Computed values

At the PBEsol level, rhombohedral Zn3BeS3Se (R3m, rhombohedral) shows a Debye temperature (elastic) of 376.2 K.